First-principles data

## electrochemical reduction of [As(C6H4O2)(OH)4]⁻(aq) to [AsO(C6H4O2)]⁻(aq) + 3 H2O by 2 e⁻ and 2 H⁺, ligand, in any protonation state: catecholate
DLPNO-CCSD(T)/CBS//B3LYP-D4 plus ωB97M-V/SMD solvation with no outer waters results
remark: the same calculation in ωB97M-V/SMD missed its lab check; the method's mean absolute error on like measurements is 0.29 V
standard reduction potential E° versus the standard hydrogen electrode: 0.72 V

## aqueous half-reaction [SnCl2(H2O)4]²⁺ + 2 e⁻ ⇌ [SnCl2(H2O)] + 3 H2O
ωB97M-V/SMD//B3LYP-D4 with no outer waters and a literature proton hydration energy results
remark: this method missed its lab check; the method's mean absolute error on like measurements is 0.49 V
standard reduction potential E° versus the standard hydrogen electrode: 0.98 V

## electrode half-reaction [GeF2(OH)2(H2O)2] + 2 e⁻ = [GeOF2]²⁻ + 3 H2O in water
ωB97M-V/C-PCM//B3LYP-D4 with no outer waters and a literature proton hydration energy results
remark: the same calculation in ωB97M-V/SMD missed its lab check
standard reduction potential E° versus the standard hydrogen electrode: -0.91 V

## the aqueous half-reaction [TeOF5(OH)]²⁻ + 2 H⁺ + 2 e⁻ ⇌ [TeF5(OH)]²⁻ + H2O
ωB97M-V/SMD//B3LYP-D4 with no outer waters results
remark: this method missed its lab check; the method's mean absolute error on like measurements is 0.49 V
standard reduction potential E° versus the standard hydrogen electrode: 1.26 V

## the aqueous half-reaction [WOCl(OH)2(H2O)2] + e⁻ ⇌ [WCl(OH)4(H2O)]⁻
LC-ωPBE-D3(BJ)/SMD//B3LYP-D4 with no outer waters and a literature proton hydration energy results
remark: the same calculation in ωB97M-V/SMD missed its lab check; the method's mean absolute error on like measurements is 0.44 V
standard reduction potential E° versus the standard hydrogen electrode: -1.00 V

## the aqueous half-reaction [WOF(OH)2(H2O)2] + e⁻ ⇌ [WF(OH)4(H2O)]⁻
PBE0-D3(BJ)/SMD//B3LYP-D4 with 12 explicit outer waters results
remark: the method's mean absolute error on like measurements is 0.19 V
standard reduction potential E° versus the standard hydrogen electrode: -1.23 V

## electrochemical reduction of [GeF3(OH)2]⁻(aq) to [GeF3]⁻(aq) + 2 H2O by 2 e⁻ and 2 H⁺
ωB97M-V/SMD//B3LYP-D4 with 12 explicit outer waters plus a DLPNO-CCSD(T) correction found without them results
remark: the method's mean absolute error on like measurements is 0.08 V
standard reduction potential E° versus the standard hydrogen electrode: -0.09 V

## the aqueous half-reaction [VF5(H2O)] + e⁻ ⇌ [VF5(H2O)]⁻
LC-ωPBE-D3(BJ)/SMD//B3LYP-D4 with no outer waters and a literature proton hydration energy results
remark: the same calculation in ωB97M-V/SMD missed its lab check; the method's mean absolute error on like measurements is 0.44 V
standard reduction potential E° versus the standard hydrogen electrode: 2.43 V

## redox pair [VOF(OH)(H2O)3]⁺/[VOF(OH)(H2O)3]⁰ (aqueous, n = 1)
LC-ωPBE-D3(BJ)/SMD//B3LYP-D4 with no outer waters and a literature proton hydration energy results
remark: the same calculation in ωB97M-V/SMD missed its lab check; the method's mean absolute error on like measurements is 0.44 V
standard reduction potential E° versus the standard hydrogen electrode: 1.11 V

## aqueous reduction [Cu(C4H4O4)(H2O)5] + e⁻ → [Cu(C4H4O4)(H2O)2]⁻ + 3 H2O, ligand, in any protonation state: succinate
PBE0-D3(BJ)/SMD//B3LYP-D4 with 12 explicit outer waters results
remark: the method's mean absolute error on like measurements is 0.19 V
standard reduction potential E° versus the standard hydrogen electrode: 0.15 V

## aqueous half-reaction [Cu(C2H6O2)(H2O)5]²⁺ + e⁻ ⇌ [Cu(C2H6O2)(H2O)2]⁺ + 3 H2O, ligand, in any protonation state: ethylene glycol
PBE0-D3(BJ)/SMD//B3LYP-D4 with no outer waters and a literature proton hydration energy results
remark: the same calculation in ωB97M-V/SMD missed its lab check; the method's mean absolute error on like measurements is 0.38 V
standard reduction potential E° versus the standard hydrogen electrode: 0.49 V

## [TiF2(OH)2(H2O)2]/[TiF2(OH)2(H2O)2]⁻ couple in aqueous solution
PBE0-D3(BJ)/SMD//B3LYP-D4 with 12 explicit outer waters results
remark: the method's mean absolute error on like measurements is 0.19 V
standard reduction potential E° versus the standard hydrogen electrode: -0.54 V